Ni$_{2}$Cu$_{3}$ in Immm, #71 / DFT (PBEsol) / net spin moment: 0.10 μB per atom
Heusler FeCo$_{2}$Ge, (110) surface, 8.0 Å thick film / DFT (PBEsol) / net spin moment: 1.28 μB per atom